First-principles data

gaseous GeHEt2, name: diethylhydridogermanium by G0W0@ωB97X-D3(BJ)//ωB97X-D3(BJ) (remark: not checked against measurements) => binding energy of occupied level 1, counted from the highest, with levels of like energy grouped 7.7 eV, binding energy of occupied level 2, counted from the highest, with levels of like energy grouped 10.0 eV, binding energy of occupied level 3, counted from the highest, with levels of like energy grouped 10.3 eV, binding energy of occupied level 4, counted from the highest, with levels of like energy grouped 10.7 eV, binding energy of occupied level 5, counted from the highest, with levels of like energy grouped 11.0 eV, binding energy of occupied level 6, counted from the highest, with levels of like energy grouped 12.7 eV